Computed values

zirconium tantalum niobium nitride ZrTa2NbN4 (P4mm), Sn atom occupying a Zr lattice site, 1 of 4 replaced / MACE-MPA-0 (machine-learned potential) / substitutional energy 5.8 eV
intermetallic Y3PdZn2(110) surface (P4/mmm), thickness t = 9.9 Å / HSE06 hybrid DFT / computed band gap 0.0 eV